Computed values

At the HSE06 level, a sheet of Zr3SSe5 shows a computed VBM–CBM gap of 1.26 eV.
At the revTPSS level, PbCdSSe (space group R3m) (+2% uniaxial strain along [0001], other dimensions held) shows a computed VBM–CBM gap of 0.82 eV.